Calculated properties

compound & space group & system & functional & average volume per atom [A^3/atom] \\
\hline
Al4Se3S & P3m1 & - & PBEsol+D3 & 23.3 \\
Ni$_3$Pd & Fm-3m & at 3 GPa & PET-OMat-S (machine-learned potential) & 11.9 \\
Fe7Co4Ni3 & P4/mmm & -2.25% uniaxial strain along [001] & EAM (force field) & 11.4 \\
ordered GaP$_{0.25}$As$_{0.5}$Sb$_{0.25}$ & Pm & - & GFN1-xTB (tight binding) & 24.8 \\